Ge2MnTi2 (space group P4/mbm)
functional: r²SCAN
real relative permittivity (n² − k²) at 633 nm: 3.7
imaginary part of the dielectric function at 633 nm: 19

B4Ir3Y (space group P6_3/m)
functional: r²SCAN
real relative permittivity (n² − k²) at 633 nm: 21
imaginary part of the dielectric function at 633 nm: 18

HfInZn2 (space group P4/mmm)
functional: r²SCAN
real relative permittivity (n² − k²) at 633 nm: 11
imaginary part of the dielectric function at 633 nm: 22

AuLa2PtZn4 (space group Amm2)
functional: r²SCAN
real relative permittivity (n² − k²) at 633 nm: -0.72
imaginary part of the dielectric function at 633 nm: 20

CoIrP2Sr (space group I-4m2)
functional: r²SCAN
real relative permittivity (n² − k²) at 633 nm: 0.69
imaginary part of the dielectric function at 633 nm: 13

Ag3La3Zn8 (space group Immm)
functional: r²SCAN
real relative permittivity (n² − k²) at 633 nm: -9.5
imaginary part of the dielectric function at 633 nm: 19

Cu5RuSc6 (space group Cmmm)
functional: r²SCAN
real relative permittivity (n² − k²) at 633 nm: 0.59
imaginary part of the dielectric function at 633 nm: 11

AuGa2LaMg (space group Imm2)
functional: r²SCAN
real relative permittivity (n² − k²) at 633 nm: -3.3
imaginary part of the dielectric function at 633 nm: 25

CCoLa (space group P2_1/c)
functional: r²SCAN
real relative permittivity (n² − k²) at 633 nm: 8.7
imaginary part of the dielectric function at 633 nm: 24

La2RhSe (space group R-3m)
functional: r2SCAN+rVV10
real relative permittivity (n² − k²) at 633 nm: 8.7
imaginary part of the dielectric function at 633 nm: 7.7

Al5RhSr (space group P4/mmm)
functional: r²SCAN
real relative permittivity (n² − k²) at 633 nm: -0.68
imaginary part of the dielectric function at 633 nm: 24

Mg13Sc3 (space group Amm2)
functional: r²SCAN
real relative permittivity (n² − k²) at 633 nm: -14
imaginary part of the dielectric function at 633 nm: 17